Computed values

At the r2SCAN level, Y_Ta in ferroelectric lithium tantalate (R3c) shows a number of unpaired electrons in the +2 charge state of 0.0, a number of unpaired electrons in the -1 charge state of 1 and a number of unpaired electrons in the -2 charge state of 0.0.

At the r2SCAN level, Rh_Si in 4H-silicon carbide (2b site, CN = 4 (C), d_avg = 1.89 Å) (remark: the spin is unsure) shows a number of unpaired electrons in the +1 charge state of 0.0, a number of unpaired electrons in the 0 charge state of 1, a number of unpaired electrons in the -1 charge state of 2, a number of unpaired electrons in the -2 charge state of 3, a m_loc(Rh), q = 0, PAW-sphere projection of 0.41 μ_B and a m_loc(Rh), q = -1, PAW-sphere projection of 0.84 μ_B.

At the r2SCAN level, As on O's site in alpha-Al2O3 (R-3c) shows a number of unpaired electrons in the +5 charge state of 0.0, a number of unpaired electrons in the +3 charge state of 0.0, a number of unpaired electrons in the +1 charge state of 0.0, a number of unpaired electrons in the 0 charge state of 1, a number of unpaired electrons in the -1 charge state of 0.0 and a m_loc(As), q = 0, PAW-sphere projection of 0.39 μ_B.

According to r2SCAN, Au_Hf in ordered Hf0.5Zr0.5O2 (P-1) (alloy with an ordered atomic arrangement) (remark: the spin is unsure) has a number of unpaired electrons in the +1 charge state of 0.0, a number of unpaired electrons in the -1 charge state of 0.0, a number of unpaired electrons in the -2 charge state of 1, a number of unpaired electrons in the -3 charge state of 0.0 and a m_loc(Au), q = -2, PAW-sphere projection of 0.51 μ_B.

At the r2SCAN level, Cd_Ga in indium gallium zinc oxide (R3m) shows a number of unpaired electrons in the 0 charge state of 1 and a number of unpaired electrons in the -1 charge state of 0.0.

At the r2SCAN level, interstitial H in B-Ta2O5 (C2/c) (remark: a lower state may be missing) shows a number of unpaired electrons in the +1 charge state of 0.0, a number of unpaired electrons in the 0 charge state of 1 and a number of unpaired electrons in the -1 charge state of 0.0.

At the r2SCAN+rVV10 level, Nb_In in zinc-blende indium arsenide (F-43m) (remark: the spin is unsure) shows a number of unpaired electrons in the +2 charge state of 0.0, a number of unpaired electrons in the +1 charge state of 1, a number of unpaired electrons in the 0 charge state of 2, a m_loc(Nb), q = +1, PAW-sphere projection of 0.73 μ_B and a m_loc(Nb), q = 0, PAW-sphere projection of 1.31 μ_B.

At the r2SCAN+rVV10 level, interstitial Al in trigonal Te (P3121) (remark: the spin is unsure; a lower state may be missing) shows a number of unpaired electrons in the +3 charge state of 0.0, a number of unpaired electrons in the +1 charge state of 0.0, a number of unpaired electrons in the 0 charge state of 1 and a m_loc(Al), q = 0, PAW-sphere projection of 0.02 μ_B.

At the r2SCAN level, Co on In's site in InAl7N8 (Cm) (an ordered alloy) shows a number of unpaired electrons in the +2 charge state of 0.0, a number of unpaired electrons in the 0 charge state of 4, a number of unpaired electrons in the -1 charge state of 3, a m_loc(Co), q = 0, PAW-sphere projection of 2.84 μ_B and a m_loc(Co), q = -1, PAW-sphere projection of 2.47 μ_B.

At the r2SCAN level, Ti_i in wurtzite gallium nitride (P6_3mc) (remark: the spin is unsure; a lower state may be missing) shows a number of unpaired electrons in the +4 charge state of 0.0, a number of unpaired electrons in the +3 charge state of 1, a number of unpaired electrons in the +2 charge state of 2, a m_loc(Ti), q = +3, PAW-sphere projection of 0.80 μ_B and a m_loc(Ti), q = +2, PAW-sphere projection of 1.42 μ_B.

At the r2SCAN level, Hf_Ga in ordered Ga0.125Al0.875N (Cm) (alloy with an ordered atomic arrangement) shows a number of unpaired electrons in the +1 charge state of 0.0 and a number of unpaired electrons in the 0 charge state of 1.

According to r2SCAN, Y_Ti in cubic perovskite strontium titanate has a number of unpaired electrons in the 0 charge state of 1 and a number of unpaired electrons in the -1 charge state of 0.0.

According to r2SCAN, B_O in rutile tin dioxide has a number of unpaired electrons in the +5 charge state of 0.0, a number of unpaired electrons in the +3 charge state of 0.0 and a number of unpaired electrons in the +2 charge state of 1.

At the r2SCAN level, Zn_Ge in ordered Ge0.25Si0.75 (P-4m2) (alloy with an ordered atomic arrangement) (remark: the spin is unsure) shows a number of unpaired electrons in the -1 charge state of 1, a number of unpaired electrons in the -2 charge state of 0.0 and a m_loc(Zn), q = -1, PAW-sphere projection of 0.06 μ_B.

According to r2SCAN, C_i in C-type yttrium oxide (remark: the spin is unsure; a lower state may be missing) has a number of unpaired electrons in the -2 charge state of 0.0.

According to r2SCAN, Cr on Si's site in Si2ON2 (Cmc21) has a number of unpaired electrons in the -4 charge state of 4, a m_loc(Cr), q = +1, PAW-sphere projection of 1.03 μ_B, a m_loc(Cr), q = 0, PAW-sphere projection of 1.77 μ_B, a m_loc(Cr), q = -1, PAW-sphere projection of 2.54 μ_B, a m_loc(Cr), q = -2, PAW-sphere projection of 3.19 μ_B and a m_loc(Cr), q = -3, PAW-sphere projection of 2.74 μ_B.